Computed values

Bi2Se (P-3m1) by LDA → density of states within about 0.4 eV of the Fermi level 0.563 states/eV per atom
(10-10) MgSn2Br6 surface (P-31m), 12.2 Å thick film by vdW-DF-C09 → electron affinity 3.72 eV